{"formula": "Co2Mn3O8", "sg": "P63mc", "xc": "DFT-HSE06", "remark": "not the ground state; doubtful: the cells may be in different spin or electronic states, so their differences needn't come from the stated change", "computed bandgap energy [eV]": 0.00}
{"formula": "MgYPt2", "sg": "Fm-3m", "xc": "LAK", "computed bandgap energy [eV]": 0.00}
{"formula": "Al1 Cu1 Ru2", "sg": "P4/mmm, No. 123", "xc": "DFT-r2SCAN", "computed bandgap energy [eV]": 0.00}
{"formula": "Ga1 In1 N4 Sc2", "sg": "P3m1, No. 156", "case": "uniaxial [0001] strain of -0.8%", "xc": "DD-r2SCANH", "computed bandgap energy [eV]": 2.66}
{"formula": "Al2 As3 In3 Sb2", "sg": "R3m, No. 160", "case": "biaxial ε∥ = +3%, (10-10) plane", "xc": "DFT-PBEsol", "computed bandgap energy [eV]": 0.00}
{"formula": "Mo1 Nb7 Ti4", "sg": "I4/mmm, No. 139", "xc": "DFT-HSE06", "computed bandgap energy [eV]": 0.00}
{"formula": "Pt1 S3 Si1", "sg": "C2/m, No. 12", "xc": "WC", "computed bandgap energy [eV]": 1.47}
{"formula": "Al2 As3 B1", "sg": "P3m1, No. 156", "case": "biaxial ε∥ = +1%, (0001) plane", "xc": "DFT-HSE06", "computed bandgap energy [eV]": 1.12}
{"formula": "Au5 Ba1 Zn1", "sg": "I-4m2, No. 119", "xc": "HSE12s+SOC", "computed bandgap energy [eV]": 0.00}
{"formula": "Bi1 P4 Sb3 Se4", "sg": "P1, No. 1", "xc": "M06-SX", "computed bandgap energy [eV]": 1.58}
{"formula": "Cd1 Hg2 S2 Se1", "sg": "Cmc21, No. 36", "xc": "GAM", "remark": "doubtful: the gap is so narrow that the bands may be crossed or inverted", "computed bandgap energy [eV]": 0.08}
{"formula": "As1 Ga2 In1 Sb2", "sg": "P3m1, No. 156", "case": "biaxial ε∥ = -2.4%, (0001) plane", "xc": "DFT (LDA)", "computed bandgap energy [eV]": 0.00}